With HSE06, we obtain for LiRaCl3 (Pm-3m) a computed direct band gap of 6.00 eV.
With HSE06, we obtain for Cs₂TiOF₄ (P4mm) a computed direct band gap of 6.07 eV.
Calculations on alpha-PbO2-type TiO₂ with HSE06 yield a computed direct band gap of 4.25 eV. Experiment gives TiO2 (anatase, I41/amd) a smallest direct gap of 3.5 eV.
Calculations on TlCuZrTe₃ (P2₁/m) with HSE06 yield a computed direct band gap of 0.77 eV.
With HSE06, we obtain for TlCaF3 (R-3) a computed direct band gap of 5.73 eV, a ρ of 4.75 g cm⁻³ and a signed distance to the hull of all other phases (positive above) of 47 meV/atom.
Calculations on SrCaIBr3 (Pc) with HSE06 yield a computed direct band gap of 5.03 eV and a computed electronic band gap E_g with SOC included of 4.80 eV.
Calculations on HgCl (R3m) with HSE06+D3 yield a computed direct band gap of 2.51 eV, a ρ of 7.26 g cm⁻³ and a signed distance to the hull of all other phases (positive above) of 108 meV/atom. In the lab, HgCl (calomel, I4/mmm) shows a density of 7.166 g/cm³ (298 K, X-ray cell volume).
With r2SCAN+rVV10, we obtain for K₂LiScH₆ (Fm3̄m) a computed direct band gap of 3.47 eV.
With HSE06, we obtain for NaNdTi2O6 (Pmc21) (remark: 4f levels left out) a computed direct band gap of 4.31 eV.
With HSE06, we obtain for Mo₂CCl₂ (P3̄m1) a computed direct band gap of 0.70 eV.
Calculations on KLaSiSe4 (P21) with HSE06 yield a computed direct band gap of 3.13 eV.
With HSE06, we obtain for MgAl₂Te₄ (R3̄m) a computed direct band gap of 1.46 eV.
Calculations on ReSbO₆ (R3̄) with HSE06 yield a computed direct band gap of 3.49 eV.
Calculations on Ra₂LaI₂Br₅ (P2₁/m) with HSE06 yield a computed direct band gap of 3.93 eV.
With HSE06, we obtain for Li₃TlTiSe₄ (P4̄3m) a computed direct band gap of 3.25 eV.
With HSE06, we obtain for SnBrF₃ (I4mm) a computed direct band gap of 3.11 eV.
With HSE06, we obtain for RbGeI₃ (Cc) a computed direct band gap of 2.72 eV and a computed electronic band gap E_g with SOC included of 2.48 eV.
Calculations on BaPb₃Cl₈ (I4/mmm) with HSE06 yield a computed direct band gap of 4.75 eV.
Calculations on BaSrTiSnO₆ (F4̄3m) with HSE06 yield a computed direct band gap of 4.83 eV.
Calculations on KCaH₃ (Pm3̄m) with HSE06 yield a computed direct band gap of 4.51 eV.
With HSE06, we obtain for Li2VO2N (C2/c) a computed direct band gap of 2.77 eV.
Calculations on MoOCl₄ (P1̄) with HSE06 yield a computed direct band gap of 2.39 eV.
With HSE06+D3, we obtain for SnSi (P63mc) a computed direct band gap of 0.81 eV, a computed electronic band gap E_g with SOC included of 0.71 eV, a ρ of 4.66 g cm⁻³ and a signed distance to the hull of all other phases (positive above) of 155 meV/atom.
Calculations on double perovskite Sr₂CdWO₆ (P2₁/c) with HSE06 yield a computed direct band gap of 4.76 eV.
With HSE06, we obtain for NdSBr (P2₁/c) (remark: 4f levels left out) a computed direct band gap of 3.59 eV.
Calculations on Ba₂CaSb₂ (P3̄m1) with HSE06 yield a computed direct band gap of 1.00 eV.
With HSE06, we obtain for Cs₂LiNbS₄ (P1̄) a computed direct band gap of 3.50 eV.
Calculations on RbZnSb (P6₃/mmc) with HSE06 yield a computed direct band gap of 1.12 eV, a ρ of 4.42 g cm⁻³ and a signed distance to the hull of all other phases (positive above) of -92 meV/atom.
Calculations on GaGeSiAs (R3m) with HSE06 yield a computed direct band gap of 1.32 eV.
With HSE06, we obtain for BS (P4₂/m) a computed direct band gap of 3.05 eV.
With HSE06, we obtain for Bi2GeTeSe3 (R3m) a computed direct band gap of 0.72 eV.
Calculations on Li₂Sm₂CuAs₃ (P6₃mc) with HSE06 (remark: 4f levels left out) yield a computed direct band gap of 1.42 eV.